Crystal, Symmetry, System, Functional, Remark, Result
orthorhombic intermetallic La3Ru, Pnma, "Pt atom occupying a Ru lattice site (Pt_Ru), 1 in 8", hybrid DFT (HSE06), -, D(E) averaged from about 0.4 eV below to about 0.4 eV above E_F 0.899 states/eV per atom
NbMo3, Fm-3m, "Mn substituting for Mo (next to 8 Mo), 16.7% Mn", hybrid DFT (HSE06), "doubtful: the average over energy may be far from the value at the Fermi level itself, and can even change the other way", D(E) averaged from about 0.4 eV below to about 0.4 eV above E_F 0.420 states/eV per atom
trigonal tantalum titanium tin selenide (TaTi2SnSe8), P3m1, "neutral vacant Se site (Va_Se) (site 2 of 8), 36-atom cell", rVV10, -, D(E) averaged from about 0.4 eV below to about 0.4 eV above E_F 0.449 states/eV per atom
triclinic vanadium sulfide (V3S5), P1, "neutral vacant S site (Va_S) (site 6 of 10), 32-atom cell", DFT (PBEsol), -, D(E) averaged from about 0.4 eV below to about 0.4 eV above E_F 0.441 states/eV per atom; spin polarization near E_F 14.28 %; net magnetic moment of the simulation cell (spin only) 0.574 μB; highest spin magnetic moment among all atomic sites 0.682 μB
TaAu5, Amm2, "Zr substituting for Ta, 1 in 6", DFT (r2SCAN), -, D(E) averaged from about 0.4 eV below to about 0.4 eV above E_F 0.483 states/eV per atom
δ′-NbN, P63/mmc, "Sn substituting for Nb, 1 in 18", hybrid DFT (HSE06), -, D(E) averaged from about 0.4 eV below to about 0.4 eV above E_F 0.180 states/eV per atom
hexagonal intermetallic BaZnGa, P63/mmc, "Cs atom occupying a Ba lattice site (Cs_Ba), 1 in 8", hybrid DFT (HSE06), -, D(E) averaged from about 0.4 eV below to about 0.4 eV above E_F 0.711 states/eV per atom
rock-salt ZrC, Fm-3m, "Sb substituting for Zr, 1 in 16", hybrid DFT (HSE06), -, D(E) averaged from about 0.4 eV below to about 0.4 eV above E_F 0.132 states/eV per atom
hexagonal vanadium nickel phosphide (VNiP), P-62m, -, DFT (PBEsol), -, D(E) averaged from about 0.4 eV below to about 0.4 eV above E_F 0.924 states/eV per atom
tetragonal Pd7SnP2Te2, I4/mmm, -, r2SCAN+SOC, -, D(E) averaged from about 0.4 eV below to about 0.4 eV above E_F 0.382 states/eV per atom
tetragonal intermetallic SrMgPt2Zn, I-4m2, "neutral antisite Zn on the Pt sublattice (Zn_Pt), 25-atom cell", hybrid DFT (HSE06), -, D(E) averaged from about 0.4 eV below to about 0.4 eV above E_F 0.317 states/eV per atom
orthorhombic titanium vanadium silicide (TiV2Si6), C222, -, DFT (r2SCAN), -, D(E) averaged from about 0.4 eV below to about 0.4 eV above E_F 0.348 states/eV per atom